Relaxed structures from a DFT study of these cases:
- an O dangling bond (backed by one Al and one H) with Cl in place of the O near the interface of amorphous Al2O3 on monolayer WSe2
- an O dangling bond (backed by one Al and one H) near the interface of amorphous Al2O3 on monolayer WSe2

They can include metastable forms and reference structures, such as a clean host or a free molecule. Learned potentials proposed many of the starting structures, and made any amorphous part.

A periodic cell (Al64ClH7O99Se32W16), relaxed in HSE06+D3(BJ):
219
Lattice="13.1978 0 0 0 11.4296 0 0 0 19.3007" pbc="T T T"
Se 0.074 1.56 1.635
Se 3.418 1.558 1.617
Se 6.705 1.552 1.627
Se 1.746 4.422 1.646
Se 5.051 4.401 1.62
Se 8.355 4.403 1.643
Se 3.395 7.248 1.598
Se 0.086 7.252 1.622
Se 6.702 7.252 1.615
Se 9.993 7.262 1.641
Se 1.744 10.131 1.594
Se 5.06 10.129 1.598
Se 8.35 10.125 1.628
Se 11.635 10.128 1.619
Se 9.999 1.529 1.704
Se 11.652 4.401 1.67
W 1.754 0.619 3.25
W 3.411 9.164 3.234
W 5.052 0.597 3.272
W 8.329 0.589 3.302
W 11.666 0.583 3.305
W 0.105 3.459 3.301
W 3.402 3.457 3.281
W 6.697 3.452 3.284
W 9.999 3.461 3.317
W 1.751 6.318 3.276
W 5.046 6.309 3.267
W 8.341 6.308 3.29
W 11.641 6.309 3.298
W 0.089 9.17 3.252
W 6.693 9.163 3.263
W 9.996 9.172 3.287
Se 3.398 1.546 4.925
Se 0.122 1.553 4.931
Se 6.681 1.552 4.946
Se 1.761 4.417 4.949
Se 5.047 4.41 4.933
Se 8.33 4.404 4.948
Se 0.099 7.279 4.917
Se 3.401 7.28 4.907
Se 6.683 7.265 4.924
Se 9.987 7.268 4.945
Se 1.762 10.13 4.851
Se 5.041 10.114 4.913
Se 8.329 10.111 4.926
Se 11.657 10.103 4.931
Se 10.002 1.536 4.954
Se 11.655 4.409 4.966
H 1.566 7.458 6.998
H 2.022 10.473 7.093
H 9.702 6.045 7.418
O 12.52 0.343 7.715
H 7.593 8.222 7.797
O 9.886 10.038 7.799
O 1.566 2.006 7.901
O 9.615 5.231 7.913
O 1.488 7.314 7.946
O 7.125 9.069 7.855
O 1.714 10.186 7.957
Al 10.811 0.155 8.124
O 7.019 5.913 8.132
O 4.407 7.244 8.124
O 9.289 0.906 8.24
O 6.777 0.178 8.284
O 11.836 3.027 8.329
O 7.256 3.161 8.285
O 12.174 5.8 8.33
O 4.463 1.662 8.363
Al 13.142 1.952 8.442
O 12.328 8.765 8.367
Al 8.202 10.635 8.383
O 4.576 4.458 8.468
Al 5.497 8.652 8.565
Al 0.022 10.34 8.638
Al 5.559 3.025 8.664
Al 13.034 7.169 8.703
O 4.41 10.005 8.738
Al 11.074 4.526 8.801
Al 8.099 4.75 8.787
Al 5.526 6.039 8.921
Al 5.226 0.15 8.992
Al 2.784 1.727 9.035
Al 2.891 7.031 8.989
Al 8.457 2.134 9.09
Al 10.758 9.215 9.083
O 9.489 3.518 9.515
Al 2.651 9.972 9.538
O 11.521 10.804 9.686
O 2.423 5.531 9.766
O 6.075 7.722 9.903
O 9.922 7.993 9.91
O 2.887 0.237 10.015
Al 3.749 4.321 10.095
O 0.893 9.881 10.114
O 8.534 10.271 10.127
O 0.11 1.505 10.215
O 2.984 8.269 10.266
O 2.642 2.916 10.381
O 5.468 3.131 10.479
O 0.275 7.176 10.451
O 7.924 1.535 10.619
O 7.737 4.807 10.63
O 4.97 5.614 10.623
O 5.285 0.435 10.713
O 10.798 5.308 10.659
Al 1.141 5.703 11.015
Al 12.106 0.519 11.151
Al 9.378 4.252 11.218
Al 8.716 8.78 11.167
O 0.225 4.212 11.261
Al 10.85 7.054 11.297
Al 8.721 0.084 11.45
Al 0.132 8.994 11.419
Al 6.32 1.627 11.485
Al 1.111 2.517 11.48
Al 6.139 4.548 11.548
Al 5.899 7.562 11.599
Al 3.709 0.393 11.65
O 10.401 0.719 11.678
O 11.612 8.657 11.704
O 9.256 7.282 12.03
Al 2.936 7.817 12.034
O 10.571 3.266 12.137
Al 11.864 4.513 12.141
O 7.077 8.783 12.055
O 2.27 6.107 12.332
O 3.761 10.207 12.35
O 12.762 10.629 12.269
O 7.225 0.26 12.534
O 1.986 0.889 12.478
O 9.251 9.921 12.513
O 12.698 1.648 12.63
O 6.751 3.081 12.581
O 6.589 6.173 12.615
O 11.867 6.276 12.635
O 1.43 8.608 12.585
O 4.541 7.567 12.716
O 4.447 1.737 12.764
O 1.988 3.318 13.001
O 4.678 4.568 13.029
O 8.899 4.918 13.076
Al 11.015 9.868 13.067
Al 10.765 1.736 13.234
Al 8.239 6.552 13.165
Al 0.474 0.331 13.442
Al 7.512 9.495 13.649
Al 2.837 4.929 13.667
Al 2.918 1.786 13.842
O 8.892 2.025 13.814
Al 8.077 3.566 13.769
O 12.353 4.062 13.78
Al 5.338 3.018 13.882
Al 5.23 6.222 13.912
Al 4.12 10.165 14.024
Al 7.631 0.846 14.109
O 10.995 11.357 14.092
Al 12.006 6.943 14.24
Al 0.658 3.406 14.281
Al 1.357 8.861 14.305
O 7.999 7.841 14.366
O 11.165 8.551 14.35
O 5.763 9.783 14.585
O 6.74 4.148 14.74
O 0.63 10.418 14.691
O 3.522 0.28 14.78
O 1.133 1.724 14.787
O 3.714 6.031 14.788
O 3.046 8.956 14.831
O 8.095 10.752 14.802
O 6.265 1.657 14.88
O 1.465 4.845 14.856
O 0.384 7.526 14.94
O 11.195 2.158 14.989
O 3.771 3.048 14.951
Al 11.437 3.899 15.303
O 11.321 5.812 15.408
O 6.046 6.543 15.568
Al 10.839 0.534 15.778
O 9.724 4.066 15.953
Al 7.73 7.485 16.119
Al 10.752 8.85 16.077
O 13.072 3.47 16.227
Al 6.781 4.752 16.382
Al 5.958 10.034 16.36
Al 3.419 0.355 16.541
O 9.215 1.107 16.528
Al 0.527 1.674 16.527
Al 4.203 6.015 16.498
O 9.634 7.595 16.496
Al 0.389 10.429 16.529
O 10.105 10.362 16.533
Al 1.109 4.85 16.597
Al 9.89 5.831 16.556
Al 3.237 8.813 16.629
Al 8.424 10.838 16.55
O 12.447 0.438 16.652
Al 6.234 1.701 16.659
Al 3.822 3.419 16.725
Al 0.318 7.707 16.748
O 7.357 9.092 16.811
O 1.712 0.231 16.919
O 8.078 5.837 16.853
O 12.331 9.004 16.861
O 4.271 10.251 16.925
O 6.769 0.069 17.032
Al 9.078 2.776 16.992
O 5.169 4.543 17.01
O 2.814 4.839 17.049
O 1.532 8.987 16.98
O 4.464 1.75 17.114
O 7.321 3.039 17.11
O 3.984 7.486 17.317
O 0.276 6.14 17.411
H 11.861 5.684 17.946
O 10.893 5.502 18.076
Cl 1.648 2.654 18.22
O 10.133 3.13 18.332
H 10.734 4.537 18.356
H 10.232 2.517 19.063
